With MACE-MPA-0 (machine-learned potential), we obtain for LuY$_{3}$B$_{4}$ in #8 (+1.6% (001) biaxial strain, out-of-plane dimension fixed) a wavenumber of the lowest-lying optical phonon at the Brillouin zone centre (negative if imaginary) of 78.82 cm^-1.

Calculations on AgAcOS in #129 with PBEsol yield a wavenumber of the lowest-lying optical phonon at the Brillouin zone centre (negative if imaginary) of 42.09 cm^-1.

Calculations on distrontium silicate in #11 with rigid-ion Morse (force field) yield a wavenumber of the lowest-lying optical phonon at the Brillouin zone centre (negative if imaginary) of 43.77 cm^-1.

Calculations on ZnSnTe$_{2}$ in #160 (P = 1 GPa) with rVV10 yield a wavenumber of the lowest-lying optical phonon at the Brillouin zone centre (negative if imaginary) of 29.98 cm^-1.

Calculations on In2Al2AsSb3 in P-4m2 (on the lattice of In2Al2PSb3) with HSE06 yield a wavenumber of the lowest-lying optical phonon at the Brillouin zone centre (negative if imaginary) of 47.28 cm^-1.

With PBEsol, we obtain for Mg$_{2}$SrP$_{2}$O$_{8}$ in #147 a wavenumber of the lowest-lying optical phonon at the Brillouin zone centre (negative if imaginary) of 70.48 cm^-1, a mean electronic dielectric constant ε$_{∞}$ of 2.485, an orientationally averaged refractive index in the long-wavelength limit of 1.577 and a birefringence (n$_{e}$ − n$_{o}$) of 0.004.

With r²SCAN, we obtain for Ga$_{4}$CdP$_{4}$Se in #160 (uniaxial strain ε = +1% along [0001]) a wavenumber of the lowest-lying optical phonon at the Brillouin zone centre (negative if imaginary) of 38.15 cm^-1, a mean electronic dielectric constant ε$_{∞}$ of 9.081 and an orientationally averaged refractive index in the long-wavelength limit of 3.013.

Calculations on Rh$_{2}$IrTi$_{3}$ in #123 with HSE06 yield a wavenumber of the lowest-lying optical phonon at the Brillouin zone centre (negative if imaginary) of 76.36 cm^-1.

With HSE06, we obtain for ordered CuGaSe$_{1.5}$Te$_{0.5}$ in #5 (+3.6% shear deformation between [100] and [010]) a wavenumber of the lowest-lying optical phonon at the Brillouin zone centre (negative if imaginary) of 61.21 cm^-1.

Calculations on tetragonal zircon bismuth vanadium tetraoxide in #141 (uniaxial strain ε = -0.8% along [100]) with PBE0 yield a wavenumber of the lowest-lying optical phonon at the Brillouin zone centre (negative if imaginary) of 55.93 cm^-1.

Calculations on Ca3Cu2Zn2P4 in P-3m1 with PET-MAD-S 1.6 (machine-learned potential) yield a wavenumber of the lowest-lying optical phonon at the Brillouin zone centre (negative if imaginary) of 62.63 cm^-1.

Calculations on Ga3Al2N2Sb3 in R3m with r²SCAN yield a wavenumber of the lowest-lying optical phonon at the Brillouin zone centre (negative if imaginary) of 34.82 cm^-1.

With PBEsol, we obtain for wurtzite magnesium telluride (+1.5% shear deformation between [11$\bar{2}$0] and [0001]) a wavenumber of the lowest-lying optical phonon at the Brillouin zone centre (negative if imaginary) of 36.30 cm^-1, a mean κ$_{lat}$ (T = 300 K) of 8.046 W m-1 K-1, a 300 K lattice thermal conductivity (LTC) transverse to the c axis of 7.706 W m-1 K-1, a phonon thermal conductivity along the c-axis at 300 K of 8.726 W m-1 K-1 and a directionally averaged lattice thermal conductivity at 300 K without isotope scattering of 8.273 W m-1 K-1.

Calculations on Zr$_{2}$MgSi in #123 with PET-MAD-S 1.6 (machine-learned potential) yield a wavenumber of the lowest-lying optical phonon at the Brillouin zone centre (negative if imaginary) of 172.3 cm^-1.

Calculations on Sn$_{2}$FeLiO$_{6}$ in #146 with PBEsol (remark: not the ground state) yield a wavenumber of the lowest-lying optical phonon at the Brillouin zone centre (negative if imaginary) of 139.8 cm^-1.

With PET-OMat-S (machine-learned potential), we obtain for CuRhYMg in #216 a wavenumber of the lowest-lying optical phonon at the Brillouin zone centre (negative if imaginary) of 86.45 cm^-1.

With MACE-MPA-0+D3(BJ) (machine-learned potential), we obtain for InSr$_{2}$O$_{3}$Cl in #129 a wavenumber of the lowest-lying optical phonon at the Brillouin zone centre (negative if imaginary) of -73.88 cm^-1.

With PBEsol, we obtain for Cu$_{3}$Au$_{2}$ in #139 (P = 3 GPa) a wavenumber of the lowest-lying optical phonon at the Brillouin zone centre (negative if imaginary) of 86.67 cm^-1.

Calculations on PtIrW$_{2}$ in #123 with PBEsol yield a wavenumber of the lowest-lying optical phonon at the Brillouin zone centre (negative if imaginary) of 99.76 cm^-1, a ρ$_{ab}$ (phonon-limited, 300 K) of 13.94 μΩ cm, a c-axis resistivity due to electron-phonon scattering at 300 K of 34.21 μΩ cm, a dimensionless electron–phonon coupling λ$_{el}$-ph of 0.735 and a mean free path l$_{e}$ of conduction electrons at 300 K of 8.019 nm.

Calculations on Hg$_{3}$BeS$_{4}$ in #121 (+1% (001) biaxial strain, out-of-plane dimension fixed) with PBEsol yield a wavenumber of the lowest-lying optical phonon at the Brillouin zone centre (negative if imaginary) of 31.87 cm^-1.

Calculations on ordered Cd$_{0.25}$Zn$_{0.75}$Te$_{0.25}$S$_{0.25}$Se$_{0.5}$ in #38 with Stillinger-Weber (force field) yield a wavenumber of the lowest-lying optical phonon at the Brillouin zone centre (negative if imaginary) of 71.86 cm^-1.

With HSE06, we obtain for PtSn$_{2}$HfS$_{8}$ in #12 (biaxially strained by -3% in the (100) plane) a wavenumber of the lowest-lying optical phonon at the Brillouin zone centre (negative if imaginary) of -38.11 cm^-1.

With PBEsol, we obtain for ordered NaIn$_{0.5}$Ga$_{0.5}$Se$_{2}$ in #82 (P = 1.5 GPa) (remark: doubtful: it relaxed to a cell whose proportions differ from the given one's by over 8%) a wavenumber of the lowest-lying optical phonon at the Brillouin zone centre (negative if imaginary) of 46.40 cm^-1.

With PBEsol, we obtain for strontium monoaluminate in #182 (lattice parameters set to BaAl$_{2}$O$_{4}$ values) a wavenumber of the lowest-lying optical phonon at the Brillouin zone centre (negative if imaginary) of -106.0 cm^-1.

Calculations on BiLa$_{3}$Se$_{3}$ in #12 with r²SCAN yield a wavenumber of the lowest-lying optical phonon at the Brillouin zone centre (negative if imaginary) of 27.83 cm^-1.

With PBEsol, we obtain for AlIn$_{6}$N$_{7}$ in #160 a wavenumber of the lowest-lying optical phonon at the Brillouin zone centre (negative if imaginary) of 40.82 cm^-1.

With PET-OMat-S (machine-learned potential), we obtain for ZnMg$_{2}$N$_{2}$ in #12 a wavenumber of the lowest-lying optical phonon at the Brillouin zone centre (negative if imaginary) of 106.8 cm^-1, a mean κ$_{lat}$ (T = 300 K) of 6.291 W m-1 K-1 and a directionally averaged lattice thermal conductivity at 300 K without isotope scattering of 6.455 W m-1 K-1.

With SevenNet-l3i5 (machine-learned potential), we obtain for Ba2CuO2F2 in I4/mmm a wavenumber of the lowest-lying optical phonon at the Brillouin zone centre (negative if imaginary) of 81.65 cm^-1.

With LDA, we obtain for YAg$_{2}$Sr in #225 a wavenumber of the lowest-lying optical phonon at the Brillouin zone centre (negative if imaginary) of 64.14 cm^-1.

With PBEsol, we obtain for CaBi2O6 in P-31m (-1% biaxial strain in the (0001) plane) a wavenumber of the lowest-lying optical phonon at the Brillouin zone centre (negative if imaginary) of 70.74 cm^-1.

Calculations on LuScIn2N4 in I4/mmm (at 8 GPa) with r²SCAN yield a wavenumber of the lowest-lying optical phonon at the Brillouin zone centre (negative if imaginary) of 123.4 cm^-1.

With PBEsol, we obtain for LuSbO$_{4}$ in #88 a wavenumber of the lowest-lying optical phonon at the Brillouin zone centre (negative if imaginary) of 40.04 cm^-1, a mean electronic dielectric constant ε$_{∞}$ of 4.818, an orientationally averaged refractive index in the long-wavelength limit of 2.195 and a birefringence (n$_{e}$ − n$_{o}$) of -0.055.